DFT results

- 4H-SiC (space group P63mc), C on Si's site next to F on C's site, 4H polytype, charge +3, Cs symmetry, local vibrational mode: the 2nd highest of 2: HSE06 at r2SCAN's lattice (remark: may lie within the host's longitudinal optical band) harmonic frequency ω 1040 cm⁻¹
- c-silicon, complex formed by a substitutional Au atom and a substitutional C atom (Au_Si–C_Si), charge -1, C3v symmetry, local vibrational mode: the only one, 2-fold degenerate: r²SCAN harmonic frequency ω 686 cm⁻¹, harmonic vibrational frequency (64-site supercell, single k-point) 687 cm⁻¹, vibrational frequency in the harmonic approximation with the defect's C labelled as ¹³C rather than ¹²C 665 cm⁻¹
- alpha-cristobalite SiO2 (101) surface carrying 4.9 × 10¹⁴ single silanols/cm², loss peak (mostly the O-H stretch of weakly hydrogen-bonded OH bonded to Si) in the infrared difference spectrum (after less before, reacting groups only, field normal to the surface, 20 cm-1 line width) of the step O-H* + InMe3 → O-InMe2* + CH4, simulation cell of 1.6 nm²: r2SCAN+rVV10 (remark: such values missed their lab check in r2SCAN+rVV10; the product may have lower forms) harmonic frequency ω 3697 cm⁻¹
- bare β-Si3N4(0001), band of the C-C stretch of CH3 bonded to C (mixed with the rock of CH3 bonded to C; the lower in wavenumber of 2 such; one mode per cell) at the reacting site after the step Hf(NEtMe)4 → Hf(NEtMe)3* + NEtMe*, 1.5 nm² cell: r2SCAN+rVV10 (remark: such values missed their lab check in r2SCAN+rVV10; the product may have lower forms) harmonic frequency ω 916 cm⁻¹, harmonic frequency with H replaced by D 757 cm⁻¹
- ferroelectric orthorhombic hafnium oxide, complex formed by Si incorporated on the Hf sublattice and H in an interstitial position (Si_Hf–H_i), charge -1, C1 symmetry, local vibrational mode: the 3rd highest of 6, a bend or wag of H across its bond to Si: HSE06 at r2SCAN's lattice harmonic frequency ω 944 cm⁻¹